DFT results

At the transition-state theory on HSE06-D3(BJ)//r²SCAN+rVV10 level, bis(cyclopentadienyl)dimethylhafnium adsorbed on a full inhibitor layer of bis(dimethylamino)dimethylsilane (bound by SiMe2(NMe2)2 + H* → SiC4H12N* + C2H7N; 2.1 per nm²), less one molecule per cell, on a-SiO₂ slab with 4.1 surface OH per nm² (1.45 nm² periodic slab model) (remark: not checked against measurements; one patch of a glass that a learned potential made; the reference layer relaxed to a lower form; the slab has a lower form; with estimated vibrations) shows an Arrhenius activation energy for molecular desorption (250 °C) of 0.82 eV, a log10 of the rate coefficient for molecular desorption in s⁻¹ at 150 °C of 8.0, a log10 of the rate coefficient for molecular desorption in s⁻¹ at 250 °C of 9.9 and a log10 of the rate coefficient for molecular desorption in s⁻¹ at 350 °C of 11.1.

According to transition-state theory on r²SCAN+rVV10, HfCl4 adsorbed on a full inhibitor layer of butanoic acid (bound by nPrCOOH + NH2* → C4H7O2* + NH3; 4.3 per nm²), less one molecule per cell, on amorphous Si3N4 with 4.3 NH2 and 4.3 NH per nm² (1.16 nm² cell) (remark: not checked against measurements; one patch of a glass that a learned potential made; the slab has a lower form; with estimated vibrations) has an Arrhenius activation energy for molecular desorption (250 °C) of 1.52 eV, a base-10 logarithm of the Arrhenius A factor for non-dissociative desorption in s⁻¹ at 250 °C of 17.8, a log10 of the rate coefficient for molecular desorption in s⁻¹ at 150 °C of -0.3, a log10 of the rate coefficient for molecular desorption in s⁻¹ at 250 °C of 3.2 and a log10 of the rate coefficient for molecular desorption in s⁻¹ at 350 °C of 5.5.

According to transition-state theory on r²SCAN+rVV10, (cyclopentadienyl)trimethoxohafnium adsorbed on a full inhibitor layer of (dimethylamino)trimethylsilane (bound by SiMe3(NMe2) → SiC5H14N* + ½ H2; 1.9 per nm²), less one molecule per cell, on clean ruthenium (0001) surface (1.57 nm² periodic slab model) (remark: not checked against measurements; with estimated vibrations) has an Arrhenius activation energy for molecular desorption (250 °C) of 2.53 eV, a base-10 logarithm of the Arrhenius A factor for non-dissociative desorption in s⁻¹ at 250 °C of 23.1, a log10 of the rate coefficient for molecular desorption in s⁻¹ at 150 °C of -7.1, a log10 of the rate coefficient for molecular desorption in s⁻¹ at 250 °C of -1.3 and a log10 of the rate coefficient for molecular desorption in s⁻¹ at 350 °C of 2.6.

According to transition-state theory on optB88-vdW//r²SCAN+rVV10, Mo(CO)6 adsorbed on a full inhibitor layer of butyl(dimethylamino)dimethylsilane (bound by SiMe2(nBu)(NMe2) → SiC8H20N* + ½ H2; 2.0 per nm²) on bare W(110) (1.48 nm² cell) (remark: not checked against measurements; it binds more strongly between the inhibitors; with estimated vibrations) has an Arrhenius activation energy for molecular desorption (250 °C) of 0.61 eV, a log10 of the rate coefficient for molecular desorption in s⁻¹ at 150 °C of 9.1, a log10 of the rate coefficient for molecular desorption in s⁻¹ at 250 °C of 10.5 and a log10 of the rate coefficient for molecular desorption in s⁻¹ at 350 °C of 11.4.